DFT results

| Formula | System | Functional | Remark | Nearest-neighbour Cl–Y distance, charge state +1 [Å] | Nearest-neighbour Cl–Y distance, charge state -1 [Å] |
|---|---|---|---|---|---|
| bixbyite Y2O3 | chlorine interstitial defect (Cl_{i}) | HSE06 | the guest may have taken a host atom's site | 2.53 | 2.54 |